crystal & symmetry & system & theory & remark & ¹⁹³Ir A-tensor principal component of least magnitude [MHz] & intermediate-magnitude principal value of the ¹⁹³Ir hyperfine tensor [MHz] & iridium-193 hyperfine tensor eigenvalue with the largest absolute value [MHz] \\
\hline
quartz (silica) & P3221 & iridium replacing silicon (Ir_Si), charge 0, spin 3/2, about C1 symmetry, nucleus: Ir with 4 O at 1.84 to 1.86 Å, part of the defect and with the most spin & DFT-HSE06 & transition-metal guests' couplings missed their lab check; much of the isotropic part may be the PAW potential's error; the PAW potential made test molecules' isotropic parts too large; the orbital term is left out, and may be large; the isotropic part lacks core polarization; in a test radical the isotropic part was over 25% off the all-electron value & -84.1 & -86.1 & -92.6 \\
monoclinic IGZO & P2/m & iridium replacing gallium (Ir_Ga), Ga and Zn ordered in rows, charge +3, spin 1/2, about Cs symmetry, nucleus: Ir with 5 O at 1.79 to 2.04 Å, part of the defect and with the most spin & DFT-HSE06 & transition-metal guests' couplings missed their lab check; much of the isotropic part may be the PAW potential's error; the PAW potential made test molecules' isotropic parts too large; the orbital term is left out, and may be large; the isotropic part lacks core polarization; in a test radical the isotropic part was over 25% off the all-electron value & -50.9 & -52.1 & -107 \\